Calculated properties

revPBE+D3(BJ) gives K10N3Cl in P-6m2 a DOS near E_F (about ±0.4 eV) of 0.503 states/eV per atom.
PBE gives NiBe in Pm-3m a bulk modulus of 182 GPa.
PET-OMAD-S (machine-learned potential) gives Ba2BiNbO6 in P4/mmm (pressurized to 6 GPa) a cell volume per atom of 14.9 Å3/atom.
BLYP gives Ba2SnPbO6 in P4/mmm a cell volume per atom of 16.8 Å3/atom.
MEAM (force field) predicts that Mn2FeCo in Immm (+2.4% (001) biaxial strain, out-of-plane dimension fixed) has a strain energy of 16.01 meV/atom and an average in-plane stress (tensile positive) of 8.475 GPa.
rVV10 gives ScAl2B3N6 in P-6m2 a formation enthalpy of -0.16 eV/atom.
PBE gives a free-standing 2D crystal of ordered W0.5Mo0.5Se2 (uniaxial strain of +1.5% in the sheet plane, transverse to the shortest primitive vector, no Poisson relaxation) an electron affinity (EA) of 3.73 eV.
r²SCAN gives Pt2CuAl5 in Pm (biaxial ε_∥ = -1.5%, (010) plane) a cell volume per atom of 14.6 Å3/atom.
PBE gives V9Co2As4 in P4/mbm a cell volume per atom of 13.7 Å3/atom.
PBE predicts that CrTaC2 in R-3m (AFM, alternating (0001) planes) has a DOS near E_F (about ±0.4 eV) of 0.415 states/eV per atom, a maximum atom-resolved spin moment of 2.340 μB and a total energy with respect to the ferromagnetically initialized calculation of 13.95 meV per Cr atom.
MACE-MPA-0 (machine-learned potential) gives beta′-AuZn ([001], [110] shear strain component = +3%) a min. optical phonon freq. at Γ (imag. as negative) of 113.2 cm⁻¹.
PBEsol predicts that rhombohedral LaAlO3 in R-3c (+3% uniaxial strain along [0001]) has a strain energy of 10.31 meV/atom and a σ_uniaxial (tensile > 0) of 10.29 GPa.
PET-OMAD-S (machine-learned potential) gives Y3Sc2In3N8 in Cm a cell volume per atom of 12.9 Å3/atom.
PBEsol predicts that ordered AlP0.5Sb0.5 in R3m has a calculated smallest valence-to-conduction band gap at the same k-point of 0.405 eV.
PBE predicts that ordered Ta0.5Nb0.5Sb in Imm2 has a density of states at the Fermi energy of 0.118 states/eV per atom.
PBE predicts that Pb3ZrTi2O9 in P-3m1 (remark: without LO-TO splitting) has an ω_max(Γ) of 802 cm⁻¹.
SevenNet-l3i5 (machine-learned potential) predicts that SrCaNb2O6 in Imm2 has a VRH shear modulus G of 52.63 GPa, an aggregate Young's modulus Y (VRH) of 142.6 GPa, a VRH Poisson's ratio of 0.355, a polycrystalline longitudinal elastic wave velocity v_l of 6.743 km/s, a polycrystalline transverse sound velocity of 3.195 km/s and a Debye characteristic temperature from elastic data of 453.0 K.
SevenNet-l3i5 (machine-learned potential) predicts that LaGaO3 in Imma has an E − E(Pm-3m) of -55.73 meV/atom.
PBE gives CoSi in Fm-3m a formation enthalpy of 0.13 eV/atom. Experimentally, CoSi (P213) has a formation enthalpy of -100 kJ/mol, or -0.52 eV/atom (298 K).
PBE+D3(BJ) gives AlBNAs in P-6m2 (lattice fixed to that of AlBNP) an average nearest-neighbor distance ⟨d_NN⟩ of 1.825 Å and a mean As-site bond distance (CN = 3) of 1.825 Å.
B3LYP gives ordered In0.5Ga1.5O3 in Cm (-3% (010) biaxial strain, out-of-plane dimension fixed) a calculated band gap of 4.08 eV. In experiments on In0.5Ga1.5O3 (alloy), the band gap is 4.55 eV (PLD film).
PBE gives LaYAl2O6 in Imm2 (biaxial ε_∥ = +1%, (001) plane) a cell volume per atom of 11.0 Å3/atom.
PBE predicts that Hf2Si2PBr in P4mm (remark: without LO-TO splitting) has an ω_max(Γ) of 330 cm⁻¹.
r²SCAN+rVV10 gives 2H-WTe2 a cell volume per atom of 25.8 Å3/atom.